DFT results

AgF6Sn [P-1] | BEEF-vdW | electronic DOS in a window of about ±0.4 eV centered on the Fermi energy: 0.464 states/eV per atom
Bi2Ga2Sb2Te9 [C2/m], isolated sheet, thickness 1 layer | r²SCAN+rVV10 | ionization energy: 5.06 eV
LaY5Al4 [P4/mmm], (110) surface, 10.0 Å film | DFT-r2SCAN | surface energy per unit area: 1.06 J/m^2
La2Pd3ZnGe4 [C222], Cu substituting for Ge (site 2 of 3), 1 in 12 | r²SCAN+SOC | electronic DOS in a window of about ±0.4 eV centered on the Fermi energy: 0.399 states/eV per atom